Computed values

formula & system & functional & mean B-Cl bond length [Å] & mean B-O bond length [Å] & shortest intermolecular Cl-Cl contact [Å] & shortest intermolecular H-H contact [Å] & shortest intermolecular Cl-H contact [Å] \\
\hline
solid C4H10BCl3O (SMILES CC[O+](CC)[B-](Cl)(Cl)Cl) & molecular crystal, space group Pbcn, 8 formula units per primitive cell & rev-vdW-DF2 & 1.845 & 1.552 & 3.42 & 2.23 & 2.91 \\